With optB88-vdW//r2SCAN+rVV10, we obtain for RuO4 adsorbed on a full inhibitor layer of hexanethiol (bound by HexSH → C6H13S* + ½ H2; 6.1 per nm²) on bare Cu(111) (1.48 nm² cell) (remark: not checked against measurements; the adsorbed precursor has a lower state, perhaps behind a barrier) a molecular E_ads, negative for exothermic adsorption of -0.78 eV.